Simulation summary

DD-r2SCANH with spin-orbit coupling gives Sr2BiGaO6 (P21/c) a smallest vertical gap relative to the band gap E_g, both from DD-r2SCANH of 0.03 eV.

DD-r2SCANH with spin-orbit coupling predicts that Y2O2BrCl (P4mm) has a smallest vertical gap relative to the band gap E_g, both from DD-r2SCANH of 0.00 eV.

DD-r2SCANH gives ScOF (Pbca) a smallest vertical gap relative to the band gap E_g, both from DD-r2SCANH of 0.08 eV.

DD-r2SCANH with spin-orbit coupling predicts that TlF (Pbcm) has a smallest vertical gap relative to the band gap E_g, both from DD-r2SCANH of 0.30 eV.

DD-r2SCANH with spin-orbit coupling gives Rb3TlCl4 (Im-3m) a smallest vertical gap relative to the band gap E_g, both from DD-r2SCANH of 0.00 eV.

DD-r2SCANH with spin-orbit coupling predicts that PbAlF5 (C2/c) has a smallest vertical gap relative to the band gap E_g, both from DD-r2SCANH of 0.05 eV.

DD-r2SCANH with spin-orbit coupling gives AlOI (Pca21) a smallest vertical gap relative to the band gap E_g, both from DD-r2SCANH of 0.00 eV.

DD-r2SCANH with spin-orbit coupling gives TaReO6 (R-3) a smallest vertical gap relative to the band gap E_g, both from DD-r2SCANH of 0.06 eV.